First-principles data

HfZrO4 (Pc), N on O's site next to Y on Zr's site, polar orthorhombic phase, Hf and Zr in alternate (001) planes, charge +1, spin 1/2, on the O site with 2 Hf and 1 Zr at a mean 2.11 Å, about C1 symmetry, nucleus: Hf with 6 O at 2.01 to 2.20 Å and 1 N at 2.16 Å, 2.16 Å from the atom with the most spin | PBEsol on HSE06 geometries (remark: the isotropic part lacks core polarization) | isotropic ¹⁷⁷Hf hyperfine coupling a: -10.7 MHz | axial ¹⁷⁷Hf hyperfine coupling b (A∥ = a + 2b): 0.59 MHz